Computed values

compound; symmetry; method; result
Bi3O2(AsO4)2; P-1, no. 2; r2SCAN; maximum spin moment within an atomic sphere 0.27 μ_B
ScRhZn; Cmcm, no. 63; r2SCAN; ρ × λ (worst axis) 17.1 ×10⁻¹⁶ Ω m²
FrCuCl3; C2/c; r2SCAN+rVV10; "electric field gradient V_zz at Fr 13.1 ×10²¹ V/m²; EFG asymmetry parameter η at the Fr site 0.00; electric field gradient V_zz at Cu -15.1 ×10²¹ V/m²; EFG asymmetry parameter η at the Cu site 0.27; unsigned quadrupole coupling constant (QCC) of Cu 80.5 MHz; position of the highest-frequency peak in the copper NQR spectrum 40.8 MHz"
PbTcCl6; C2/m, no. 12; r2SCAN+rVV10; maximum spin moment within an atomic sphere 2.00 μ_B